First-principles data

| Formula | Space group | Theory | Result |
|---|---|---|---|
| NbPd2Cu2 | No. 12 | r²SCAN | ⟨V_Bader⟩(Nb) 13.0 Å³; ⟨V_Bader⟩(Pd) 16.4 Å³; ⟨V_Bader⟩(Cu) 12.3 Å³ |
| CoPaUS4 | No. 2 | r²SCAN | ⟨V_Bader⟩(Co) 12.6 Å³; ⟨V_Bader⟩(Pa) 19.4 Å³; ⟨V_Bader⟩(U) 20.6 Å³; ⟨V_Bader⟩(S) 24.2 Å³ |
| KLaHgSe3 | Cmcm | r²SCAN+rVV10 | ⟨V_Bader⟩(K) 22.1 Å³; ⟨V_Bader⟩(La) 21.7 Å³; ⟨V_Bader⟩(Hg) 24.9 Å³; ⟨V_Bader⟩(Se) 37.1 Å³ |
| TmNiIn | P-62m | r²SCAN | ⟨V_Bader⟩(Tm) 16.0 Å³; ⟨V_Bader⟩(Ni) 19.2 Å³; ⟨V_Bader⟩(In) 22.5 Å³ |
| Heusler Cu2ZrAl | No. 225 | r²SCAN | ⟨V_Bader⟩(Cu) 17.2 Å³; ⟨V_Bader⟩(Zr) 13.8 Å³; ⟨V_Bader⟩(Al) 11.5 Å³ |
| BaTmCo4O7 | No. 1 | r²SCAN+U | ⟨V_Bader⟩(Ba) 24.3 Å³; ⟨V_Bader⟩(Tm) 12.2 Å³; ⟨V_Bader⟩(Co) 10.5 Å³; ⟨V_Bader⟩(O) 13.7 Å³ |
| RbAuSe | Pmma | r²SCAN+rVV10 | ⟨V_Bader⟩(Rb) 27.6 Å³; ⟨V_Bader⟩(Au) 29.3 Å³; ⟨V_Bader⟩(Se) 36.4 Å³ |
| Sc3Pd2In | No. 123 | r²SCAN | ⟨V_Bader⟩(Sc) 11.6 Å³; ⟨V_Bader⟩(Pd) 25.7 Å³; ⟨V_Bader⟩(In) 30.2 Å³ |
| Ag3Zn2Ga4 | P3m1 | r²SCAN | ⟨V_Bader⟩(Ag) 17.9 Å³; ⟨V_Bader⟩(Zn) 15.4 Å³; ⟨V_Bader⟩(Ga) 17.0 Å³ |
| Ca2RhCu3Ge4 | No. 115 | r²SCAN | ⟨V_Bader⟩(Ca) 13.5 Å³; ⟨V_Bader⟩(Rh) 20.5 Å³; ⟨V_Bader⟩(Cu) 15.6 Å³; ⟨V_Bader⟩(Ge) 19.9 Å³ |
| La2CuSnSe5 | No. 36 | r²SCAN+rVV10 | ⟨V_Bader⟩(La) 21.5 Å³; ⟨V_Bader⟩(Cu) 14.2 Å³; ⟨V_Bader⟩(Sn) 20.5 Å³; ⟨V_Bader⟩(Se) 28.7 Å³ |
| La5Co2Al2 | No. 55 | r²SCAN | ⟨V_Bader⟩(La) 27.1 Å³; ⟨V_Bader⟩(Co) 21.2 Å³; ⟨V_Bader⟩(Al) 25.9 Å³ |
| Ti6Au2ON | No. 225 | r²SCAN | ⟨V_Bader⟩(Ti) 10.4 Å³; ⟨V_Bader⟩(Au) 28.3 Å³; ⟨V_Bader⟩(O) 9.8 Å³; ⟨V_Bader⟩(N) 11.0 Å³ |
| HfZrTiAl | No. 119 | r²SCAN | ⟨V_Bader⟩(Hf) 21.1 Å³; ⟨V_Bader⟩(Zr) 19.3 Å³; ⟨V_Bader⟩(Ti) 15.0 Å³; ⟨V_Bader⟩(Al) 22.4 Å³ |
| BaMg2Au4Al | No. 166 | r²SCAN | ⟨V_Bader⟩(Ba) 28.8 Å³; ⟨V_Bader⟩(Mg) 6.4 Å³; ⟨V_Bader⟩(Au) 31.4 Å³; ⟨V_Bader⟩(Al) 7.6 Å³ |
| BaIrAl9 | No. 194 | r²SCAN | ⟨V_Bader⟩(Ba) 25.9 Å³; ⟨V_Bader⟩(Ir) 40.7 Å³; ⟨V_Bader⟩(Al) 15.8 Å³ |